Computed values

* HfRh$_4$In$_2$Si (P4/mmm), under biaxial strain of +1% in the (001) plane: DFT (r2SCAN) lattice parameter along the a axis 4.320 angstrom, c lattice constant 6.748 angstrom, density ρ 11.18 g/cm^3, nearest-neighbor distance averaged over all atoms 2.702 angstrom, min. Hf–1NN distance 2.825 angstrom, maximum first-shell Hf–neighbour separation r$_{max}$ 3.055 angstrom
* Cd$_8$SeS$_3$Te$_4$ (C2): LAK (remark: doubtful: it includes the strain energy of another functional's geometry) formation energy per atom -0.73 eV/atom